Relaxed structures from a DFT study of Ti at the coincidence interface of W(001) with TiN(001)

They can include metastable forms and reference structures, such as a clean host or a free molecule. Learned potentials proposed many of the starting structures, and made any amorphous part.

A slab (N36Ti37W71, net moment 1.8 μB), relaxed in r2SCAN with the first 26 atoms held:
144
Lattice="6.3378 6.3378 0 -6.3378 6.3378 0 0 0 34.14" pbc="T T F"
N 4.22 8.4 12.74
Ti -2.116 4.141 12.835
Ti 2.026 4.206 12.84
N -2.119 6.201 12.781
Ti 0.068 2.067 12.921
N -0.037 4.132 12.942
Ti -4.272 6.193 12.874
Ti 0.036 6.19 12.873
Ti 2.041 8.398 12.907
Ti 0.068 10.536 12.866
Ti 4.22 6.175 13.001
N 2.133 6.314 12.973
N 6.306 6.317 12.971
N -4.193 8.297 13.003
N -0.04 8.288 12.989
Ti -2.117 8.389 13.007
N 2.137 10.468 12.963
N -2.12 10.441 13.229
W -0.519 0.673 15.1
W -3.765 3.986 15.102
W -0.496 3.985 15.098
W 2.596 7.008 15.104
W -3.68 7.329 15.145
W -0.574 7.338 15.132
W 2.849 3.907 15.223
W -0.785 10.265 15.238
Ti -0.03 10.465 4.644
N -0.006 2.024 6.501
N -2.116 4.131 6.496
N 2.107 4.129 6.526
N -0.008 6.243 6.504
N -4.21 6.266 6.531
N 4.201 6.264 6.529
N -2.136 8.338 6.535
N 2.127 8.338 6.528
N -0.011 10.47 6.549
Ti -0.013 8.289 6.625
Ti -2.183 10.468 6.629
Ti 2.166 10.47 6.617
Ti -0.011 12.648 6.627
Ti -0.006 4.131 6.676
Ti -2.13 6.249 6.662
Ti 2.117 6.254 6.684
Ti -4.223 8.347 6.687
Ti 4.21 8.352 6.654
N 4.218 8.354 8.646
Ti -0.01 10.47 8.607
Ti 0 2.023 8.674
Ti -2.117 4.133 8.667
N -0.004 4.131 8.662
Ti 2.11 4.135 8.72
Ti -4.251 6.228 8.681
N -2.121 6.247 8.651
Ti 0.001 6.24 8.682
N 2.114 6.249 8.684
Ti 4.232 6.228 8.666
N -4.225 8.357 8.69
Ti -2.106 8.374 8.673
N -0.009 8.355 8.675
Ti 2.087 8.372 8.672
N -2.123 10.47 8.69
N 2.108 10.469 8.651
N -0.01 12.587 8.673
Ti -0.018 4.121 10.743
N 0.006 2.018 10.803
N -2.124 4.133 10.768
N 2.117 4.133 10.807
N -4.232 6.247 10.795
N 4.219 6.23 10.837
Ti -2.119 6.292 10.804
N -0.003 6.252 10.79
Ti 2.134 6.277 10.799
Ti -4.198 8.349 10.823
Ti 4.223 8.323 10.818
N -2.119 8.374 10.849
Ti -0.042 8.357 10.833
N 2.097 8.36 10.804
N -0.012 10.471 10.796
Ti 2.104 10.46 10.77
Ti -0.033 12.607 10.816
Ti -2.106 10.46 10.872
W -2.131 2.386 16.593
W 1.019 2.395 16.636
W -5.288 5.553 16.624
W -2.129 5.565 16.599
W 1.024 5.552 16.619
W 1.054 8.734 16.638
W 4.202 5.592 16.712
W -2.131 8.705 16.778
W -3.706 3.976 18.247
W -0.558 3.976 18.247
W -0.543 0.816 18.257
W 2.606 3.981 18.278
W -3.725 7.128 18.266
W -0.537 7.129 18.261
W 2.616 7.155 18.26
W -0.533 10.319 18.283
W -2.133 2.395 19.811
W 1.03 2.389 19.832
W -5.298 5.559 19.831
W -2.133 5.554 19.819
W 1.035 5.561 19.833
W 4.207 5.568 19.848
W 1.043 8.729 19.832
W -2.131 8.727 19.864
W -0.55 0.807 21.415
W -3.717 3.974 21.414
W -0.548 3.975 21.421
W 2.621 3.975 21.418
W -3.716 7.145 21.419
W -0.547 7.143 21.412
W 2.621 7.146 21.426
W -0.547 10.315 21.423
W -2.13 2.392 22.988
W 1.031 2.395 23
W -5.3 5.562 23
W -2.128 5.555 22.996
W 1.031 5.555 23.007
W 4.201 5.56 23.008
W -2.135 8.727 23.013
W 1.037 8.725 23.001
W -0.553 0.819 24.573
W -3.706 3.97 24.572
W -0.541 3.981 24.613
W 2.599 3.964 24.557
W -0.559 7.123 24.554
W 2.619 7.142 24.598
W -3.698 7.161 24.574
W -0.549 10.312 24.571
W -2.112 2.412 26.148
W -5.272 5.592 26.146
W 1.053 2.392 26.201
W 4.17 5.519 26.171
W -2.127 5.576 26.195
W 1.028 5.552 26.218
W -2.135 8.731 26.215
W 0.997 8.696 26.166
W 2.604 3.95 27.573
W 5.626 6.958 27.63
W -0.576 7.14 27.571
W -3.684 7.151 27.585
W 2.812 7.339 27.645
W 2.429 10.158 27.63
W -0.335 10.515 27.64
